compound	space group	case	theory	remark	result	measured
alpha-Al2O3	-	at p = 2 GPa	HSE06@PBE	-	theoretical energy gap 8.1 eV	Al2O3 (α (sapphire), R-3c) at ambient pressure: band gap 8.8 eV
Al3AsSb2	#119	-	SCAN	-	electron effective mass 0.17 m₀	-
BaAg2S2	#164	under biaxial strain of -1.5% in the (10-10) plane	r2SCAN meta-GGA	-	theoretical energy gap 1.4 eV	-
NaInFe4O8	F-43m	-	rSCAN	not the ground state; doubtful: it includes the strain energy of another functional's geometry	ΔHf -1.6 eV atom⁻¹	-
SnGeSe4	#10	uniaxially strained by +1% along [001]	PBE+D3(BJ)	doubtful	mean density of states in a window of roughly ±0.2 eV centred on EF 0.141 states/eV per atom	-
HfSi7C8	#156	-	MACE-MPA-0 (machine-learned potential)	-	ΔHf -0.2 eV atom⁻¹	-
CuF2	-	sheet	DFT (PBEsol)	-	electron affinity (EA) 6.8 eV	-
ThOs2Ge2	#139	-	SevenNet-0 (machine-learned potential)	-	bulk modulus K 146 GPa	-
Ca2Hg3Ge	R-3m	+3% uniaxial strain along [11-20]	DFT (PBE)	-	theoretical energy gap 0.0 eV	-
InGaBi2	#123	+4.5% biaxial strain in (001), no Poisson relaxation	DFT (PBE)	-	mean density of states in a window of roughly ±0.2 eV centred on EF 0.598 states/eV per atom; Fermi velocity averaged over the Fermi surface 8.410 10⁵ m/s; strain energy 26.02 meV/atom; average in-plane stress (tensile positive) 2.950 GPa	-
Zr3HfO8	#47	-	DFT (PBEsol)	-	electron effective mass 0.79 m₀	-
InGa2Al2As5	#8	-	r2SCAN meta-GGA	-	electron effective mass 0.08 m₀	-